{"compound": "Si–Co–Si-terminated CoSi₂(111) dosed from the pristine state to 16.4 adsorbed Br per nm²", "system": "surface unit cell of 1.10 nm²", "method": "r²SCAN+rVV10", "remark": "a rebuilt layer, which a real surface needn't reach; from a provisional projection; r2SCAN+rVV10's magnetism here may be an artefact", "bond-averaged Br-Si ICOHP for added Br atoms with Si coordination number 1 [eV]": -6.45, "ICOBI_avg (Br–Si) for added Br with 1 Br–Si bonds": 0.92}